Calculated properties

SiSn (Pmma, orthorhombic) (biaxially strained by -3.6% in the (100) plane) was studied in PET-MAD-S 1.6 (machine-learned potential), where its lowest zone-center optical phonon frequency (negative if imaginary) equals 67.33 cm⁻¹. HfWO5 (Pmn21, orthorhombic) was studied in MACE-MPA-0 (machine-learned potential), where its lowest zone-center optical phonon frequency (negative if imaginary) equals 35.21 cm⁻¹. Within MACE-MPA-0+D3(BJ) (machine-learned potential), 1T-SnSe2 (P-3m1, trigonal) (+1.5% axial strain in the [11-20] direction) is found to have a lowest zone-center optical phonon frequency (negative if imaginary) of 115.8 cm⁻¹. KRbSn2O3 (R-3m, rhombohedral) (biaxially strained by -0.8% in the (0001) plane) was studied in LDA, where its lowest zone-center optical phonon frequency (negative if imaginary) equals -99.76 cm⁻¹. Within PBEsol, LiO3Cl (P21/m, monoclinic) is found to have a lowest zone-center optical phonon frequency (negative if imaginary) of -37.07 cm⁻¹, a mean electronic dielectric constant ε_∞ of 2.479 and a long-wavelength index of refraction (isotropic average) of 1.574. As measured, LiO3Cl (cubic) has a refractive index of 1.64 (at 589 nm). Zn2SeTe (P3m1, trigonal) was studied in LDA, where its lowest zone-center optical phonon frequency (negative if imaginary) equals 45.15 cm⁻¹. Al6N5As (P3m1) was studied in PET-MAD-S 1.6 (machine-learned potential), where its lowest zone-center optical phonon frequency (negative if imaginary) equals 33.52 cm⁻¹. Within PBEsol, CuAu-ordered InGaSb2 ([100] axis strained by +1.6%, remaining dimensions unchanged) is found to have a lowest zone-center optical phonon frequency (negative if imaginary) of 43.42 cm⁻¹. Within r²SCAN, In2AlAs3 (I-4m2, tetragonal) (-3% axial strain in the [110] direction) is found to have a lowest zone-center optical phonon frequency (negative if imaginary) of 51.98 cm⁻¹. Within vdW-DF2, Cd2SeTe (R3m, rhombohedral) is found to have a lowest zone-center optical phonon frequency (negative if imaginary) of 27.13 cm⁻¹. Within PBE+D3(BJ), In2PAs (R3m, rhombohedral) is found to have a lowest zone-center optical phonon frequency (negative if imaginary) of 44.77 cm⁻¹. Within GFN1-xTB (tight binding), wurtzite InAs (P63mc) (-0.5% biaxial strain in the (0001) plane) is found to have a lowest zone-center optical phonon frequency (negative if imaginary) of 11.33 cm⁻¹. Mg2STe (P-4m2, tetragonal) was studied in PET-OMat-S (machine-learned potential), where its lowest zone-center optical phonon frequency (negative if imaginary) equals 88.15 cm⁻¹. Pd2Au (Immm, orthorhombic) was studied in PBE, where its lowest zone-center optical phonon frequency (negative if imaginary) equals 97.32 cm⁻¹. Within PET-OMat-S+D3(BJ) (machine-learned potential), Al2PAs (Cm, monoclinic) is found to have a lowest zone-center optical phonon frequency (negative if imaginary) of 69.83 cm⁻¹. γ-InSe (R3m) (-3% uniaxial strain along [0001], other dimensions held) was studied in PBE+D3(BJ), where its lowest zone-center optical phonon frequency (negative if imaginary) equals 40.13 cm⁻¹.